Simulation summary

[ωB97M-V/SMD//B3LYP-D4] intermediate in the aqueous cleavage of the Si-Si bond of Si(SiH3)2(OH)-SiH3 (a cluster model of silicon) by HF, 2 further explicit waters, etchant at 1 mol/L, associative path; at this point: adduct: Si-Si Wiberg bond order (bond to the leaving group) = 0.93, intrinsic atomic orbital charge on the central Si = 0.74 e, intrinsic atomic orbital charge on the leaving Si = 0.32 e, Si-F Wiberg bond order (new bond) = 0.34
[HSE06 on r2SCAN geometries] low-density a-InGaZnO₄ (ρ = 5.53 g/cm³), O atom (bonded to 2 Ga and 1 Zn; to 1 Ga and 3 Zn without the defect; 2.73 Å from the defect) at interstitial H (charge -1; as H on metal; nearest metals Ga at 1.5 Å, Ga at 2.5 Å, Ga at 2.6 Å, Zn at 3.2 Å and Ga at 3.4 Å) (remark: such values missed their lab check; a learned potential made the glass; usually not the lowest form at this charge; includes a lasting rearrangement of the glass): quadrupole coupling C_Q of ¹⁷O = 2.81 MHz
[B2GP-PLYP-D3(BJ)//ωB97X-D3(BJ)] gaseous GeFI2, name: fluorodiiodogermyl radical (remark: not checked against measurements; probably a little low, as the bonds to iodine come out too short): vertical electron affinity = 2.91 eV, anion vertical detachment energy = 4.00 eV
[HISS] interstitial H near the interface of SiO2 on Si(001) under 1.5% biaxial compression, 0.5 Å into the amorphous SiO2 from interface 1, bonded to 1 Si at charge +1, bonded to 1 Si at charge -1, Fermi level at the VBM of Si, against H2 molecules (remark: one site in one model; a lower state of another sort isn't counted; not checked against measurements): formation energy (charge -1) = 2.39 eV
[hybrid DFT (HSE06)] monoclinic hafnium dioxide [P2₁/c, no. 14], N_O defect, on the O site with 3 Hf neighbours at a mean 2.08 Å, net spin 0 μB at charge +1 and 1 μB at charge 0 (remark: one charge is never the lowest (negative U)): mass-weighted displacement ΔQ between the charge states (+1/0) = 6.11 amu^½ Å, largest displacement of an atom between the charge states (+1/0) = 0.85 Å
[r2SCAN on HSE06 geometries] tetragonal strontium titanium oxide, Cu_Ti defect, charge -2, spin 1/2, about C1 symmetry, nucleus: O with 1 Ti at 1.82 Å, 1 Cu at 2.06 Å and 4 Sr at 2.56 to 2.91 Å, 2.06 Å from the atom with the most spin (remark: some of the distortion may be the host's own): quadrupole coupling eQVzz/h of ¹⁷O = -1.34 MHz, net spin on the atom (in its Voronoi cell) = 0.032 electrons
[ωB97X-D3(BJ)] gaseous SiCl3(SH)⁻, doublet, anion of: trichloro(sulfanyl)silane: highest Hirshfeld spin population on one Cl atom = 0.18, Hirshfeld spin population on the sulfanyl ligand = 0.05
[r2SCAN+rVV10//rev-vdW-DF2] CHOH* fragmentation step giving CH* + OH* on an IrAl(110) slab with an Al/Ir mixed termination (remark: the same calculation in rev-vdW-DF2 missed its lab check): activation barrier from the adsorbed reactant = 0.51 eV
[RPBE + transition-state theory with r2SCAN vibrations] scandium monosilicide [Cmcm, no. 63], 0.2 at.% excess Sc (remark: the same calculation in r2SCAN missed its lab check on diffusion in compounds; a lower path may exist): Arrhenius activation energy at 300 °C of the net-transport (not tracer) diffusivity of whole formula units (along b) = 4.12 eV, log10 of the net-transport (not tracer) diffusivity of whole formula units in cm²/s at 100 °C (along b) = -56.2, log10 of the net-transport (not tracer) diffusivity of whole formula units in cm²/s at 300 °C (along b) = -36.8, log10 of the net-transport (not tracer) diffusivity of whole formula units in cm²/s at 400 °C (along b) = -31.4
[DFT (r2SCAN)] elemental silicon [Fd-3m, no. 227], ordered alloy with Ge on 1 of 32 Si sites, neutral Si31Ge cell of symmetry I-43m, in tension along [111], other stresses relaxed (remark: on a k-mesh that may miss the band edges): calculated band gap (from the highest filled to the lowest empty level, so zero if the guest adds carriers, at 0% tensile strain) = 0.78 eV, calculated band gap (from the highest filled to the lowest empty level, so zero if the guest adds carriers, at 1% tensile strain) = 0.75 eV, calculated band gap (from the highest filled to the lowest empty level, so zero if the guest adds carriers, at 2.5% tensile strain) = 0.68 eV, calculated band gap (from the highest filled to the lowest empty level, so zero if the guest adds carriers, at 5% tensile strain) = 0.52 eV, calculated band gap (from the highest filled to the lowest empty level, so zero if the guest adds carriers, at 7.5% tensile strain) = 0.38 eV, calculated band gap (from the highest filled to the lowest empty level, so zero if the guest adds carriers, at 10% tensile strain) = 0.28 eV
[LAK on r2SCAN geometries] non-crystalline In-Zn oxide of metal composition In:Zn = 1:1, O atom (bonded to 2 In and 2 Zn; 2.74 Å from the defect) at interstitial H (charge +1; as a hydroxyl; nearest metals In at 2.3 Å, Zn at 2.5 Å, In at 2.6 Å, In at 2.6 Å and In at 2.9 Å) (remark: such values missed their lab check; a learned potential made the glass): quadrupole coupling C_Q of ¹⁷O = -0.88 MHz
[DFT (PBEsol)] H at the (10-11)[1-210] symmetric tilt grain boundary in hcp Ru, one solute atom per 0.66 nm² (remark: the same calculation in r2SCAN missed its lab check): segregation energy from an interstitial site in bulk Ru (negative if bound) (most stable site) = -0.07 eV
[r2SCAN+rVV10] single Au atom on free-standing monolayer 1H-WS₂ with a single W vacancy (remark: this method missed its lab check): binding energy (at its deepest site, against the free atom, positive if bound) = 3.70 eV, energy relative to bulk Au (at its deepest site) = 0.12 eV, energy relative to an adatom on the pristine sheet (at its deepest site) = -2.73 eV
[DFT (r2SCAN)] amorphous Ga₂O₃, O atom (neighbours Ga at 1.78 Å (which has 4 O), Ga at 1.82 Å (4 O); 2.53 Å from the defect) at interstitial H (charge -1; as H on metal; nearest metals Ga at 1.6 Å, Ga at 2.2 Å, Ga at 2.5 Å, Ga at 2.6 Å and Ga at 3.2 Å) (remark: such values missed their lab check; a learned potential made the glass; usually not the lowest form at this charge; includes a lasting rearrangement of the glass; the sign means little, as η is near 1): quadrupole coupling C_Q of ¹⁷O = -4.84 MHz, field-gradient asymmetry η = 0.90
[transition-state theory on HSE06-D3(BJ)//r2SCAN+rVV10] OH-terminated amorphous SiO₂ (4.1 OH nm⁻²), reaction O-[C3H9Si]* + Ru(EtCp)(dmpd) → O-Ru(EtCp)* + [C3H9Si]dmpd (Ru(EtCp)(dmpd) = (2,4-dimethylpentadienyl)(ethylcyclopentadienyl)ruthenium) at a full inhibitor layer of (dimethylamino)trimethylsilane (bound by SiMe3(NMe2) + H* → SiC3H9* + C2H7N; 2.8 per nm²), 1.45 nm² cell, gas at 10 Pa (remark: not checked against measurements; from a constrained structure, not a true saddle; one patch of a glass that a learned potential made; the slab has a lower form; with estimated vibrations): log10 of the rate constant of the reaction from the adsorbed state in s⁻¹ (250 °C) = -26.7
[a collision-limit estimate on r2SCAN-D4//PBE0-D3(BJ) with Lindemann falloff] gas-phase reaction Ti(CH3)Cl3 → Ti(CH3)Cl2 + Cl (remark: not checked against measurements): log10 of an upper bound on the rate constant in s⁻¹ (300 °C, in 100 Pa of N2) = -22.3
[one-shot HSE06 on r2SCAN+rVV10 orbitals and geometries] isolated AlN(11-20) slab of 3 cation planes built from the P6_3mc wurtzite phase, bare (remark: this method missed its lab check; the k-mesh can miss a band edge): ionisation energy (from the bulk band edge, mean of both faces) = 6.54 eV
[ωB97M-V//ωB97X-D3(BJ)] the gas-phase dissociative electron attachment e⁻ + InMe(NiPr2) → In(NiPr2)⁻ + CH3 (remark: not checked against measurements): thermochemical threshold energy at 0 K = 0.73 eV
[RPBE] Al₂La [Fd-3m, no. 227], Al on La's site paired with one La vacancy (remark: the same calculation in r2SCAN missed its lab check on diffusion in compounds): effective formation energy (stoichiometric crystal at 300 °C) = 2.82 eV
[DFT (r2SCAN)] non-crystalline Ga-Zn oxide of metal composition Ga:Zn = 2:1, Ga atom (bonded to 4 O; 3.37 Å from the defect) at an O vacancy holding one H (charge +1; as H on metal; the missing O was bonded to 3 Ga; nearest metals Ga at 1.9 Å, Ga at 2.4 Å, Ga at 2.6 Å, Ga at 3.0 Å and Zn at 3.3 Å) (remark: such values missed their lab check; a learned potential made the glass; includes a lasting rearrangement of the glass): quadrupole coupling C_Q of ⁷¹Ga = 21.5 MHz, field-gradient asymmetry η = 0.49
[rev-vdW-DF2//r2SCAN+rVV10] C₂H₆ on mixed F/NH-terminated β-Si₃N₄(0001), 6.0 F and 6.0 NH per nm², coverage 0.67 per nm², intact (remark: not checked against measurements): adsorption energy (negative if bound) = -0.22 eV
[PBE0-D3(BJ)//ωB97X-D3(BJ)] gas-phase ligand exchange between SiH₂Cl₂ and BH₃ to form SiH₃Cl and BH₂Cl (remark: not checked against measurements): activation enthalpy at 298 K (from separated reactants, singlet path) = 20.5 kJ/mol
[HSE06-D3(BJ)//r2SCAN+rVV10] bare MgO(100), reaction Mg* + WCl6(g) → [1 W in Mg's place, with 4 Cl adsorbed]* + MgCl2(g) at a top Mg atom (originally bonded to 5 O), 1.41 nm² cell (remark: not checked against measurements): reaction energy of the conversion = -2.49 eV
[hybrid DFT (HSE06)] N-decorated O vacancy near the interface of amorphous HfO₂ on amorphous In₃GaZn₂O₈, 0.5 Å into the amorphous In3GaZn2O8 from interface 1 (remark: one site in one model; includes a wider rearrangement of the stack; not checked against measurements): binding energy (positive if bound) relative to a free N atom (Fermi level at the CBM of amorphous In3GaZn2O8) = 4.02 eV
[DFT-LDA] Y-doped wurtzite AlN with Y on 16.7% of cation sites, (0001) film at -3% biaxial strain, one quasi-random Al40Y8N48 cell, single domain (remark: not checked against measurements): elastic constant C11 = 339 GPa, elastic constant C12 = 170 GPa, elastic constant C13 = 132 GPa, elastic constant C33 = 343 GPa, elastic constant C44 = 73 GPa
[HSE06+rVV10 on r2SCAN+rVV10 geometries] free-standing monolayer h-BN with a four-atom hole (one N and its three neighbours), in a periodic sheet of 68 atoms: highest filled level relative to the vacuum = -6.51 eV, lowest empty level relative to the vacuum = -3.04 eV
[DFT (r2SCAN)] V_O–NH complex near the a-SiO₂/a-InGaZnO₄ interface (model 2), 0.4 Å into the amorphous SiO2 from interface 1 (remark: one site in one model; shallow levels aren't counted): stable charge across the gap of amorphous InGaZnO4 = 0.00 e
[HISS] near-interfacial H_i defect in an a-HfO₂/a-Al₂O₃ stack, 4.5 Å into the amorphous HfO2 from interface 2, bonded to 1 O at charge +1, bonded to 2 Hf at charge -1 (remark: one site in one model; a metastable level in HSE06; the H stays a proton, with its electrons on the stack's own atoms; not converged with the cell's size; the same calculation in HSE06 missed its lab check): transition level above valence band of amorphous HfO2 (0/-1) = 2.60 eV
[rev-vdW-DF2] single C adatom on a clean TiN(111) slab terminated by Ti (remark: the same calculation in r2SCAN+rVV10 missed its lab check on barriers; the program warned about an electronic state): hopping diffusion barrier in the easiest direction = 0.996 eV
[ωB97M-V/SMD//B3LYP-D4 with no outer waters] aqueous conversion of [Sn(HPO4)(OH)2]²⁻ (trigonal pyramidal, singlet, ligand bound by 1 phosphoryl O, protonated at phosphoryl O) to [Sn(PO4)(OH)]²⁻ (trigonal pyramidal, singlet, ligand bound by 2 phosphoryl O), balanced by liquid water; ligand, in any protonation state: phosphate (remark: not checked against measurements): standard Gibbs energy change at 25 °C = 4.7 kJ/mol
[r2SCAN+rVV10] wurtzite GaN with Be on 16.7% of the cation sites and Si on 16.7% of the cation sites, stress-free, one quasi-random Ga32Be8Si8N48 cell: mean Bader charge of Ga = 1.67 e, mean Bader charge of Be = 1.73 e, mean Bader charge of Si = 3.15 e, mean Bader charge of N = -1.92 e
[DFT (r2SCAN)] S on the Si site at the (131) twin boundary in C54 TiSi₂, one solute atom per 0.73 nm², with a the shortest axis and c the longest (remark: not checked against measurements): Rice-Wang change in the work of separation per solute atom (negative if embrittling) (solute left where the cleavage finds it) = -1.10 eV, change in the work of separation per area (solute left where the cleavage finds it) = -0.24 J/m², free-surface segregation energy from a substitutional site in bulk TiSi2 (negative if bound) (solute left where the cleavage finds it) = -1.36 eV